First-principles data

r2SCAN+rVV10 gives the band of the O-H stretch of weakly hydrogen-bonded OH bonded to Si (the lower in wavenumber of 2 such; one mode per cell) at the reacting site before the step O-HfI3* + H → O-HfI2* + HI (earlier: HfI4 binds at O-H and loses I as HI) on α-cristobalite SiO2(101) slab bearing 4.9 single silanols (≡Si-OH) per square nanometer of surface (computational cell 1.6 nm² in area) (remark: not checked against measurements) an IIR per cell (E ⊥ surface) of 120 km/mol.